With DFT-r2SCAN, we obtain for ordered Hf0.875Ti0.125O2 (P-4m2) a magnetization M of 0.0 μB/atom.